ferric niobate (FeNbO<sub>4</sub>) (C2/m, monoclinic) | r2SCAN+U | bulk modulus: 194 GPa
YCo<sub>3</sub>B<sub>2</sub> (P6/mmm, hexagonal) | r²SCAN | bulk modulus: 210 GPa